| crystal | symmetry | system | theory | remark | result | lab value |
|---|---|---|---|---|---|---|
| NiAs-type CrS | P63/mmc | - | r²SCAN+rVV10 | - | calculated E_gap 0.00 eV | - |
| Li2YTl | Fm-3m | - | r²SCAN | - | formation enthalpy -0.32 eV atom⁻¹ | - |
| Ba2Pt | P-3m1 | - | r²SCAN+rVV10 | - | mass per unit volume 5.83 g/cm³; atomization energy per atom 4.19 eV atom⁻¹; N(EF) 0.441 per eV per atom | - |
| PbI2 | Cmce | - | PBE | - | magnetic moment per atom 0.00 μ_B/atom | - |
| SrMg2N2 | P-3m1 | - | HSE06 | - | magnetic moment per atom 0.00 μ_B/atom | - |
| KCr(C2O4)2·2H2O | C2/m | - | r²SCAN+U | the magnetic order is undecided | highest magnetic moment on any atom 2.43 μ_B; saturation magnetisation μ_0M_s 0.15 T; magnetic energy difference ΔE = E_other − EFM (lowest-energy other order) 0.0 meV per magnetic atom | - |
| NpRu2Si2 | I4/mmm | - | PBE | - | mass per unit volume 9.85 g/cm³; E_compound − E_competing phases -58 meV per atom; atomization energy per atom 6.16 eV atom⁻¹; N(EF) 0.87 per eV per atom | - |
| SbAsTeSe2 | P1 | - | r²SCAN+D4 | - | magnetic moment per atom 0.00 μ_B/atom | - |
| KRuO3 | R-3 | - | PBE | - | mass per unit volume 4.15 g/cm³; E_compound − E_competing phases 21 meV per atom; atomization energy per atom 4.63 eV atom⁻¹ | - |
| RhBO3 | R-3c | - | r²SCAN | - | magnetic moment per atom 0.00 μ_B/atom | - |
| Na2RuO4 | Fd-3m | - | r²SCAN | - | highest magnetic moment on any atom 0.78 μ_B; saturation magnetisation μ_0M_s 0.00 T; magnetic energy difference ΔE = E_other − EFM (lowest-energy other order) -34 meV per magnetic atom | - |
| RbSnCl3 | R3m | - | HSE06 | - | calculated direct gap Eg^dir 5.18 eV | - |
| CoFe2S6 | Pnnm | - | r²SCAN+rVV10 | - | mass per unit volume 4.91 g/cm³; atomization energy per atom 4.22 eV atom⁻¹; N(EF) 0.274 per eV per atom | - |
| Ga2O(SO4)F2 | Cc | - | r²SCAN | - | mean atomic volume 11.3 Å3/atom | - |
| Cs2AgEuCl6 | Fm-3m | - | r²SCAN | - | highest magnetic moment on any atom 6.27 μ_B; saturation magnetisation μ_0M_s 0.22 T; magnetic energy difference ΔE = E_other − EFM (lowest-energy other order) 3 meV per magnetic atom | - |
| ZnNi2O4 | I41/amd | - | PBE | - | calculated E_gap 0.00 eV | - |
| delafossite CoPtO2 | - | - | r²SCAN | - | mass per unit volume 11.61 g/cm³; E_compound − E_competing phases -113 meV per atom; atomization energy per atom 5.10 eV atom⁻¹; N(EF) 0.10 per eV per atom | - |
| LaLuO2F2 | R-3m | - | PBE | - | mass per unit volume 7.35 g/cm³; E_compound − E_competing phases 91 meV per atom; atomization energy per atom 6.56 eV atom⁻¹ | - |
| Tl3Cu8S8 | Imm2 | no spin | r²SCAN | - | mean atomic volume 18.9 Å3/atom | - |
| ScNbO4 | P4/nbm | - | r²SCAN+U | - | mass per unit volume 5.19 g/cm³ | - |
| double perovskite Ba2HoRuO6 | - | - | r²SCAN | - | formation enthalpy -2.78 eV atom⁻¹ | - |
| Bi2HfO4F2 | I4/mmm | - | HSE06 | - | calculated direct gap Eg^dir 4.57 eV; mass per unit volume 9.78 g/cm³; E_compound − E_competing phases 35 meV per atom | - |
| Th3Zn2Sn4 | I-42d | - | HSE06 | - | calculated E_gap 0.00 eV | - |
| TiCl3 | P6322 | - | PBE | - | mass per unit volume 2.85 g/cm³; E_compound − E_competing phases 122 meV per atom; atomization energy per atom 3.94 eV atom⁻¹; N(EF) 0.57 per eV per atom | TiCl3 (hexagonal): density = 2.64 g/cm³ (298 K); TiCl3 (phase not stated): cohesive energy = 3.93 eV per atom (heats of formation) |
| BaTi2As2O | P4/mmm | double counting: fixed, kelvin: 600 | PBEsol+DMFT at 600 K with a fixed double counting | - | minimum of the magnetic-ion character at the VBM and at the CBM (DMFT, 0 if gapless or if the gap is set by a wide band) 0.0 % | - |
| TlCdBr3 | Pnma | - | HSE06 | - | calculated E_gap 3.58 eV | - |
| Ba(OH)2·H2O | Pm | - | r²SCAN+rVV10 | - | constant-volume dP/dT at 300 K calculated with the r2SCAN functional 3.38 MPa/K | - |
| UScBi2 | R-3m | - | PBE | - | formation enthalpy -0.28 eV atom⁻¹ | - |
| YbPt3 | Pm-3m | - | r²SCAN | - | formation enthalpy -0.87 eV atom⁻¹ | - |
| trirutile-type NiTa2O6 | - | - | PBE | - | compression modulus 183 GPa | - |
| LaCrO4 | I41/amd | - | PBE | - | magnetic moment per atom 0.17 μ_B/atom | - |
| Sb2O3 | Iba2 | - | HSE06 | - | calculated E_gap 2.99 eV | Sb2O3 (senarmontite, Fd-3m): band gap = 4.2 eV |